With r²SCAN-D4//ωB97X-D3(BJ), we obtain for the gas-phase dissociation GaMe2(CF3) → GaMe2 + CF3 (remark: not checked against measurements) a BDE(0 K) of 3.05 eV.
With CCSD(T)//ωB97X-D3(BJ), we obtain for bond breaking in a free ZrBr molecule to give neutral Zr and Br atoms (remark: not checked against measurements; includes a large, rough spin-orbit shift; a ground state's spin is unsure; an atom's spin-orbit lowering may be too small) a BDE(0 K) of 3.82 eV.
Calculations on the gas-phase dissociation n-C5H12 → CH3CH2CH2CH2CH2 + H (parent molecule: pentane) with ωB97M-V//ωB97X-D3(BJ) (remark: not checked against measurements) yield a BDE(0 K) of 4.30 eV.
With B2GP-PLYP-D3(BJ)//ωB97X-D3(BJ), we obtain for WH₂Cl → WHCl + H (gas phase) (remark: not checked against measurements) a BDE(0 K) of 2.92 eV.
With B2GP-PLYP-D3(BJ)//ωB97X-D3(BJ), we obtain for the gas-phase dissociation TeHMe → TeMe + H (remark: not checked against measurements) a BDE(0 K) of 2.59 eV.
Calculations on the gas-phase dissociation HfCpMe → HfMe + Cp with ωB97M-V//ωB97X-D3(BJ) (remark: not checked against measurements; spin-contaminated) yield a BDE(0 K) of 4.36 eV.
Calculations on MgBr(OH) → MgBr + OH (gas phase) with B2GP-PLYP-D3(BJ)//ωB97X-D3(BJ) (remark: not checked against measurements) yield a BDE(0 K) of 4.56 eV.
Calculations on (CH₂SiH₃)₂ → SiH₃CHCH₂SiH₃ + H (gas phase) (parent molecule: 1,4-disilabutane) with PBE0-D3(BJ)//ωB97X-D3(BJ) (remark: not checked against measurements) yield a BDE(0 K) of 3.86 eV.